crystal; space group; system; theory; remark; result
Pb₃CdSeTe₃; No. 38; -; HSE06 hybrid DFT; -; softest optical mode frequency at q = 0 (negative if unstable) 30.68 1/cm
rock-salt silver chloride; -; -; WC; -; hole conductivity effective mass (directional harmonic mean) 0.640 m0
InAl₃P₂Sb₂; No. 38; -; DFT-LDA; -; compression modulus 67 GPa
Mg₄Sc₄CoNi; No. 65; -; r2SCAN meta-GGA; -; "mass density 3.235 g/cm3; nearest-neighbor distance averaged over all atoms 2.887 Å; a-axis lattice constant 4.498 Å; lattice parameter b 20.03 Å; c 4.498 Å; average bond length from Co to its 8 closest atoms 2.722 Å"
YRhPdZn; F-43m; -; HSE06 hybrid DFT; -; "electronic density of states near the Fermi level (within about 0.2 eV) 0.422 states/eV per atom; mean Fermi velocity ⟨v_F⟩ 5.038 10⁵ m/s"
SrPdSi₃; No. 107; -; RPA@r2SCAN; doubtful: it includes the strain energy of another functional's geometry; ΔE_f -0.48 eV/atom
RbNaLi₂Te₂; No. 99; -; DFT (PBEsol); without LO-TO splitting; highest phonon wavenumber at q = 0 (without LO–TO splitting) 349 1/cm
SrCaO₂; No. 141; uniaxial ε_[110] = +3%, ε_⊥ = 0; r2SCAN meta-GGA; -; "softest optical mode frequency at q = 0 (negative if unstable) 128.6 1/cm; average ε_∞ 3.515; static refractive index n(0) averaged over directions 1.875"
CsRbAu2Te2Se4; C2; -; HSE06 hybrid DFT; doubtful: it includes the strain energy of another functional's geometry; energy relative to the composition-weighted average of CsAuTeSe₂ and RbAuTeSe₂ in their C2/c forms 2.296 meV/atom
K3Tl2InI6; Cm; -; HSE06 hybrid DFT; -; "average bond length from Tl to its 6 closest atoms 3.560 Å; average bond length from In to its 6 closest atoms 3.546 Å"
HfTi3Zn2; P-3m1; -; r2SCAN meta-GGA; -; computed band gap E_g 0.00 eV
Ti₄MoRu₃; No. 123; -; DFT (PBEsol); without LO-TO splitting; highest phonon wavenumber at q = 0 (without LO–TO splitting) 363 1/cm
TiS3; Cmcm; +1.5% biaxial strain in the (010) plane, other dimensions held; r2SCAN+D3(BJ); -; softest optical mode frequency at q = 0 (negative if unstable) 72.43 1/cm
YSc₂AlN₄; No. 166; at 6 gigapascals; HSE06 hybrid DFT; -; average volume per atom 11.0 Å3/atom
RbAuSe2; P4/mbm; -; SevenNet-l3i5 (machine-learned potential); -; compression modulus 17 GPa
MgZnTe2; P-4m2; +1.2% uniaxial strain along [001]; PBEsol+D3(BJ); -; average volume per atom 29.5 Å3/atom